Simulation summary

missing O atom near the interface of amorphous HfO2 with amorphous In2O3 (0.7 Å into the amorphous HfO2 from interface 2, at a site bonded to 2 Hf + 2 In) was studied in HISS (remark: one site in one model; shallow levels aren't counted; a nearby site is lower; a lower state of another sort isn't counted; a lower structure may be missing), where its equilibrium charge state over the entire bandgap of amorphous In2O3 equals 2 e.